We ran DFT-r2SCAN on monoclinic BePO₂N (Cc) and found that its density ρ is 2.81 g/cc, its energy relative to competing phases is -25 meV/atom and its cohesive energy is 5.61 eV per atom. When cubic Y₂RhAg (Fm3̄m) is calculated with DFT-PBEsol, the density ρ is 7.67 g/cc and the total DOS at the Fermi energy is 0.63 per eV per atom. When trigonal MgBe₂N₂ (P3̄m1) is calculated with DFT-r2SCAN, the density ρ is 3.09 g/cc, the energy relative to competing phases is -93 meV/atom and the cohesive energy is 4.99 eV per atom. We ran DFT-r2SCAN on ZrNbC2 (P63/mmc) and found that its density ρ is 7.16 g/cc, its cohesive energy is 7.61 eV per atom and its total DOS at the Fermi energy is 0.608 per eV per atom. When orthorhombic RhSiSe (Pbca) is calculated with r2SCAN+rVV10, the density ρ is 6.87 g/cc, the energy relative to competing phases is 10 meV/atom and the cohesive energy is 5.12 eV per atom. We ran DFT-r2SCAN on orthorhombic Mn₃Sb (Cmcm) and found that its density ρ is 6.59 g/cc, its energy relative to competing phases is -6 meV/atom, its cohesive energy is 3.19 eV per atom and its total DOS at the Fermi energy is 0.58 per eV per atom. When V3B7 (C2/m) is calculated with DFT-r2SCAN, the density ρ is 4.75 g/cc, the cohesive energy is 6.43 eV per atom and the total DOS at the Fermi energy is 0.256 per eV per atom. We ran DFT-PBEsol on trigonal LiCaSc₈B₈O₃N₃ (P3m1) and found that its density ρ is 3.83 g/cc, its energy relative to competing phases is 59 meV/atom and its total DOS at the Fermi energy is 0.14 per eV per atom. We ran DFT-r2SCAN on V2Mo (I4/mmm) and found that its density ρ is 7.85 g/cc, its energy relative to competing phases is 12 meV/atom, its cohesive energy is 5.08 eV per atom and its total DOS at the Fermi energy is 1.21 per eV per atom. When hexagonal BaTa₄O₈ (P6̄m2) is calculated with DFT-r2SCAN, the density ρ is 8.16 g/cc, the cohesive energy is 7.17 eV per atom and the total DOS at the Fermi energy is 0.295 per eV per atom. When rhombohedral Zn₂SeS (R3m) is calculated with DFT-r2SCAN, the density ρ is 4.75 g/cc, the energy relative to competing phases is 13 meV/atom and the cohesive energy is 3.01 eV per atom. When trigonal S (elemental sulfur) (P3₂21) is calculated with optB86b-vdW, the density ρ is 2.26 g/cc and the energy relative to competing phases is 17 meV/atom. Experiment gives S (S8 molecular solid, Fddd) a density of 2.07 g/cm³ (298 K).